{"compound": "clean, fully strained Si0.75Ge0.25(001)-2×1, lattice-matched in plane to Si (strain −1.0%)", "system": "reaction SiH2Cl2(g) → SiHCl2* + H* (dissociative adsorption; SiHCl2 goes to the Ge atom and H to the Si atom) at the two atoms of one dimer (bare Si and bare Ge), 2.36 nm² surface cell", "method": "transition-state theory on RPBE//r²SCAN+rVV10", "remark": "r2SCAN+rVV10 missed its lab check on barriers; one random arrangement of the alloy", "log10 r (r in s⁻¹ per free site), from the gas phase at 1 Torr and 400 °C": -4.0, "log10 r (r in s⁻¹ per free site), from the gas phase at 1 Torr and 600 °C": -2.7, "log10 r (r in s⁻¹ per free site), from the gas phase at 1 Torr and 800 °C": -1.8, "log10 r (r in s⁻¹ per free site), from the gas phase at 1 Torr and 1000 °C": -1.2}
{"compound": "perovskite SrTiO3 with 2 La substituting for Sr and 1 Sr vacancy per 8 formula units", "system": "zero-stress geometry in P-4m2, lowest-energy atomic arrangement found, axes chosen so that a_pc ≤ b_pc ≤ c_pc", "method": "PBEsol", "remark": "the same calculation in PBEsol on the r2SCAN+rVV10 structure missed its lab check", "optical dielectric constant ε_opt (E ∥ a)": 6.33, "electronic dielectric constant ε_∞ along b": 6.33, "optical permittivity ε_∞ along c": 6.39}
{"compound": "amorphous InGaZnO4", "system": "O atom (bonded to 1 Ga and 2 Zn; 3.96 Å from the defect) at an O vacancy holding one H (charge -1; as H on metal; the missing O was bonded to 1 In, 1 Ga and 2 Zn; nearest metals Ga at 2.0 Å, In at 2.1 Å, Zn at 2.3 Å, Zn at 2.4 Å and In at 3.6 Å)", "method": "LAK on r²SCAN geometries", "remark": "such values missed their lab check; a learned potential made the glass; it may ionize in a larger cell; metals trap two of the electrons, and in HSE06 such forms are almost never as stable as charge +1", "¹⁷O quadrupolar coupling constant C_Q [MHz]": 5.05}
{"compound": "tetragonal HfSiO4", "space_group": "I41/amd", "system": "V_Si-V_O associate, q = -3, S = 1/2, approximate Cs symmetry", "method": "DD-PBE0 on HSE06 geometries", "total spin population on the Hf atoms [electrons]": 0.66, "total spin population on the O atoms [electrons]": 0.32, "total spin population on the Si atoms [electrons]": 0.02}
{"compound": "one added water molecule (whole or as two hydroxyls) in amorphous In-Zn oxide (In:Zn = 1:3)", "system": "at a site beside a void where it rests at charge 0 as two hydroxyls, with O bonded to Zn at 2.05 Å, Zn at 2.10 Å, In at 2.15 Å, and O bonded to Zn at 2.04 Å, Zn at 2.08 Å, Zn at 2.10 Å, Fermi level at the conduction band minimum, against water vapour", "method": "HSE06 (relaxed in HSE06)", "remark": "a learned potential made the glass; not checked against measurements, and a related check on crystals missed; without dispersion; one site in one model", "defect formation energy, q = 0 [eV]": -0.59}
{"compound": "the reaction SiHCl3* → SiCl3* + H* on Si-terminated tetragonal MoSi2(112) precovered with 12.1 O per nm²", "system": "1.24 nm² cell", "method": "optB88-vdW//rev-vdW-DF2", "remark": "the same calculation in rev-vdW-DF2 missed its lab check on clean surfaces' barriers; the layer has a lower arrangement that the search missed; the surface itself rearranges; may include a further rebuilding of the surface; only an estimate, as no saddle converged; it binds differently on the clean surface", "change in transition-state energy from the clean surface, with both energies relative to the gas [eV]": 0.24}
{"compound": "hydroxyl-covered monoclinic HfO2(-111) with OH densities of 2.3 nm⁻² (terminal) and 2.3 nm⁻² (bridging)", "system": "C atom (in C13H17Hf; bonded to 3 C and Hf; one of 2 alike) of the adsorbed product of the step O-H* + Hf(MeCp)2Me(OMe) → O-Hf(MeCp)2Me* + MeOH, surface coverage 0.76 nm⁻²", "method": "HSE06 ΔSCF on r²SCAN+rVV10 geometries", "remark": "not checked against measurements; the product may have lower forms", "core-level C 1s binding-energy shift (relative to C bonded to 3 C and Hf in gaseous Hf(MeCp)2Me(OMe)) [eV]": -0.37}
{"compound": "a-Si3N4 surface bearing 4.3 NH2 groups and 4.3 NH groups per nm²", "system": "reaction N-H* + WF6 → N-WF5* + HF, surface cell area 1.16 nm², p = 10 Pa", "method": "transition-state theory on r²SCAN+rVV10", "remark": "this method missed its lab check on sticking probabilities; its edge-sharing tetrahedra may be unusually reactive; one patch of a glass that a learned potential made; the adsorbed molecule has a nearly broken bond; the saddle may be that of another motion; the slab has a lower form", "Arrhenius activation energy referenced to the adsorbed state at 250 °C [eV]": 0.86, "log10 of the prefactor of the reaction from the adsorbed state in s⁻¹ at 250 °C": 15.9, "log10[k(250 °C)/s⁻¹] for the adsorbed precursor state reacting": 7.6}
{"compound": "cubic C", "space_group": "Fd-3m", "system": "point defect Fe_i, 1 × 10²⁰ cm⁻³ defects in the -1 charge state, 1 unpaired electron each, excluding scattering by free carriers", "method": "HSE06 (partly with r²SCAN force constants) + T-matrix and Boltzmann transport", "remark": "the same calculation in r2SCAN missed its lab check on dopants that give free carriers; leaves out scattering by the defect's spin or reorientation; rough, as its spin state depends on the k-points", "lattice thermal conductivity κ_L at 300 K with the defect modeled as a massless force-constant perturbation [W m⁻¹ K⁻¹]": 357}
{"compound": "the gas-phase ion-pair formation e⁻ + SiMe3(dmae) → SiMe2(dmae)⁺ + CH3⁻ + e⁻", "system": "dmae: 2-dimethylaminoethoxo", "method": "PBE0-D3(BJ)//ωB97X-D3(BJ)", "remark": "not checked against measurements", "thermochemical threshold E_th(0 K) [eV]": 7.73}
{"compound": "diamond cubic Si", "space_group": "Fd-3m", "system": "Sb_Si-As_Si associate, charge 0, atom: As with 3 Si at 2.35 to 2.36 Å, part of the defect", "method": "r²SCAN ΔSCF", "remark": "such values missed their lab check; one k-point can split like atoms by about 0.3 eV", "ΔE_B(As 3d) relative to As_Si (q = +1) [eV]": -1.42, "initial-state component of the As 3d XPS chemical shift, referenced to arsenic substituting for silicon in the +1 charge state [eV]": -1.20, "final-state component of the As 3d CLS (vs. As_Si with q = +1) [eV]": -0.22}
{"compound": "otherwise clean Si(001) 2×1 surface with one Ge atom in the nearest equivalent outermost-layer site not bonded to the site", "system": "reaction SiH2Cl* → SiHCl* + H* (decomposition of an adsorbed fragment; the group's H moves to a surface Si atom that is three or more bonds from its site, and its Si atom bonds to a surface Ge atom that is two bonds from its site) at the two atoms of one dimer (Si-SiH2Cl and Si-Cl), 2.36 nm² surface cell", "method": "r²SCAN+rVV10", "remark": "this method missed its lab check on barriers; a bare dimer is flat rather than buckled in some state; a spin crossing wasn't calculated; a structure isn't fully relaxed", "activation barrier [eV]": 0.86, "energy barrier of the reverse step [eV]": 1.37}
{"compound": "clean Pt(111) surface", "system": "one impact of a neutral 6.8 eV Xe atom, 45° off-normal incidence, aimed along a line 0.70 Å from one top-layer Pt atom and 1.57 Å from another, substrate temperature 0 K, at the instant of maximum force on the projectile", "method": "r²SCAN+rVV10 on r²SCAN geometries", "remark": "not checked against measurements; one trajectory, not a mean", "PE vs. resting slab + distant projectile [eV]": 3.05}
{"compound": "gas-phase dissociative attachment (e + RuF(OH) → OH⁻ + RuF)", "method": "r²SCAN-D4//ωB97X-D3(BJ)", "remark": "not checked against measurements", "thermochemical threshold E_th(0 K) [eV]": 2.66}
{"compound": "a free-standing (111) film of 5 cation layers cut from polar orthorhombic (Pca21) Hf0.5Zr0.5O2", "system": "polar axis c, Hf and Zr in alternate planes, with 4 × (O replaced by NH) on each face per 45 Å² cell", "method": "LDA on r²SCAN+rVV10 geometries", "remark": "not checked against measurements; sensitive to the arrangement of H", "vacuum level (VL) offset of the +P face with respect to the −P face [eV]": -1.56}
{"compound": "decomposition of surface-bound CCHCHCHC to surface-bound CCHCHCC and hydrogen adatom on Ru(10-15)", "method": "r²SCAN+rVV10//rev-vdW-DF2", "remark": "the same calculation in rev-vdW-DF2 missed its lab check", "activation barrier relative to the adsorbed reactant [eV]": 0.92}